Simulation summary

Crystal & Space group & System & Method & Electronic DOS in a window of about ±0.2 eV centered on the Fermi energy [states/eV per atom] \\
\hline
monoclinic Pd$_{2}$NiTe$_{6}$ & C2/m, monoclinic & (010) face, 6.0 Å thick layer & DFT-r2SCAN & 0.440 \\